Calculated properties

An O atom (of a hydroxyl; neighbours Ga at 2.07 Å (which has 5 O), In at 2.24 Å (6 O), In at 2.26 Å (6 O); H at 0.978 Å; 0.98 Å from the defect) at interstitial H (charge +1; as a hydroxyl; nearest metals In at 2.4 Å, Ga at 2.5 Å, In at 2.6 Å, Ga at 3.0 Å and Ga at 3.4 Å) in amorphous In-Ga-O with In:Ga = 1:5 (1 eV broadening, energy scale calibrated to ZnO's measured peak) was studied in LAK with a full core hole on r2SCAN geometries (remark: not checked against measurements; a learned potential made the glass), where its O K-edge absorption cross section at the 1st of 3 peaks equals 1.59 Mb, its O K-edge XANES peak height (absolute cross section, 2nd of 3 peaks) equals 0.79 Mb and its O K-edge XANES intensity at the top of peak 3 of 3 (as a cross section) equals 0.75 Mb.